Calculated properties

## tetragonal TiTaC2 (110) in P4/mmm, 13.3 Å film
LDA (VWN) results
remark: doubtful: it includes the strain energy of another functional's geometry
specific surface energy: 2.0 J/m^2

## rhombohedral Ru2RhCo2 (11-20) in R3m, 5.2 Å film
DFT (PBEsol) results
specific surface energy: 2.9 J/m^2

## Sr2Pt2Cd in Immm, (100) surface, 6.8 Å film
r2SCAN meta-GGA results
remark: doubtful: it includes the strain energy of another functional's geometry
specific surface energy: 0.8 J/m^2

## orthorhombic ordered Ga0.5Al0.5 (100) in Cmmm, 18.2 Å film
PET-MAD-S 1.6 (machine-learned potential) results
specific surface energy: 0.7 J/m^2

## orthorhombic Al2O3 (010) in Pnnm, 14.6 Å film
MACE-MPA-0 (machine-learned potential) results
specific surface energy: 1.6 J/m^2
experiment: Al2O3 (phase not stated): mean surface energy = 0.905 J/m² (face)

## 4H-Au in P63/mmc, (0001) surface, 16.8 Å film
RPBE results
remark: doubtful: it includes the strain energy of another functional's geometry
specific surface energy: 0.4 J/m^2
experiment: Au (Fm-3m): mean surface energy = 1.41 J/m² (near melting point)

## Ti3CN2 in P-3m1, (10-10) surface, 7.9 Å film
DFT (PBE) results
specific surface energy: 2.9 J/m^2

## monoclinic NiCuSe2S2 (110) in P2/m, 5.8 Å film
DFT (PBE) results
remark: doubtful: it includes the strain energy of another functional's geometry
specific surface energy: 0.1 J/m^2

## cuprite Cu2O (111), 7.3 Å film
DFT-LDA results
remark: doubtful: it includes the strain energy of another functional's geometry
specific surface energy: 1.4 J/m^2

## orthorhombic PdSi (001) in Pmmn, 10.0 Å film
r2SCAN+rVV10 results
remark: doubtful: it includes the strain energy of another functional's geometry
specific surface energy: 1.4 J/m^2

## LiHg3 in P63/mmc, (0001) surface, 4.7 Å film
optB86b-vdW results
remark: doubtful: it includes the strain energy of another functional's geometry
specific surface energy: 0.5 J/m^2

## cubic TiGa3 (111) in Pm-3m, 4.5 Å film
PET-OMat-S (machine-learned potential) results
specific surface energy: 0.8 J/m^2

## monoclinic InGaO3 (001) in C2/m, 11.8 Å film
DFT (PBEsol) results
specific surface energy: 1.4 J/m^2

## wurtzite GaAs in P63mc, (10-10) surface, 7.0 Å film
DFT (PBE) results
specific surface energy: 0.5 J/m^2
experiment: GaAs (F-43m): surface energy = 0.76 J/m² (single crystal, (110) face, double cantilever beam)

## monoclinic FeNiB2 (010) in P21/m, 4.5 Å film
DFT (PBEsol) results
remark: doubtful
specific surface energy: 3.3 J/m^2

## rhombohedral SnZnSeTe (11-20) in R3m, 6.1 Å film
PET-OMAD-S (machine-learned potential) results
specific surface energy: 0.4 J/m^2

## tetragonal AgFeAs (001) in P4/nmm, 12.2 Å film
SevenNet-l3i5 (machine-learned potential) results
specific surface energy: 0.4 J/m^2

## rutile SnO2 (001), 9.6 Å film
DFT (PBEsol) results
specific surface energy: 2.0 J/m^2

## MoP in P-6m2, (11-20) surface, 9.7 Å film
DFT (PBE) results
specific surface energy: 2.4 J/m^2

## zincblende FeN (110), 9.0 Å film
WC results
specific surface energy: 1.8 J/m^2

## trigonal ordered CdS0.5Se0.5 (11-20) in P3m1, 4.2 Å film
r2SCAN meta-GGA results
specific surface energy: 0.3 J/m^2

## orthorhombic TiCoSi (010) in Pnma, 5.5 Å film
DFT-LDA results
remark: doubtful: it includes the strain energy of another functional's geometry
specific surface energy: 3.0 J/m^2

## rhombohedral ZnSiAsSb (11-20) in R3m, 8.2 Å film
DFT (PBE) results
remark: doubtful: it includes the strain energy of another functional's geometry
specific surface energy: 0.5 J/m^2

## rutile (TiO2), (100) slab, 6.9 Å film
SevenNet-0 (machine-learned potential) results
specific surface energy: 0.6 J/m^2
experiment: TiO2 (rutile, P42/mnm): mean surface energy = 2.2 J/m² (anhydrous surface)

## rhombohedral ordered Hg0.8Zn0.2Se (11-20) in R3m, 6.4 Å film
PET-OMat-S (machine-learned potential) results
specific surface energy: 0.2 J/m^2

## 2H-AuAlO2 in P63/mmc, (10-10) surface, 12.7 Å film
MACE-MPA-0 (machine-learned potential) results
specific surface energy: 0.8 J/m^2

## tetragonal TiPdZn2 (110) in P4/mmm, 4.2 Å film
DFT (PBEsol) results
specific surface energy: 1.6 J/m^2

## monoclinic Si2GeN4 (010) in P21/m, 4.4 Å film
DFT (PBEsol) results
specific surface energy: 2.8 J/m^2

## Ni2GeSi in P21, (100) surface, 4.6 Å film
MACE-MPA-0 (machine-learned potential) results
specific surface energy: 0.8 J/m^2

## tetragonal Al3PAs2 (100) in I-4m2, 9.9 Å film
DFT (PBEsol) results
specific surface energy: 0.9 J/m^2

## rhombohedral In2GaAlN4 (11-20) in R3m, 8.3 Å film
DFT (PBEsol) results
specific surface energy: 1.5 J/m^2

## orthorhombic In2GaAl2Sb5 (100) in Imm2, 6.8 Å film
DFT-LDA results
remark: doubtful: it includes the strain energy of another functional's geometry
specific surface energy: 0.6 J/m^2